GGA-PBEsol run on Ga6Se7 in P21/m, at 4 GPa finished: longest distance from Se to its first shell of neighbours = 2.700 Å, change in volume = -6.698 %
HSE06@PBE run on ordered Sn0.2Ge0.4Si0.4 in Cm, +1.5% equibiaxial strain in (001), other strain components zero finished: calculated band gap = 0.74 eV
MACE-MPA-0 (machine-learned potential) run on PbSn3Cd4 in I-42m (remark: without LO-TO splitting) finished: top optical phonon = 125 cm-1
PET-OMat-S (machine-learned potential) run on InAlP2 in Pmc21 finished: energy of formation = -0.42 eV/atom
HSE run on Al3ScC3 in P6_3/mmc finished: calculated smallest direct gap = 2.372 eV
BLYP run on double perovskite NbLuBa2O6 finished: calculated band gap = 2.85 eV
GGA-PBE run on silver chromium diselenide (AgCrSe2) in R3m, +3% equibiaxial strain in (11-20) finished: strain normal to the (11-20) plane = -2.670 %
PBE+U run on CoSrBaO3 in C2/c finished: calculated gap between filled and empty bands at the mesh's k-points, which can be wider than the band gap (0 if under 0.1 eV) = 2.43 eV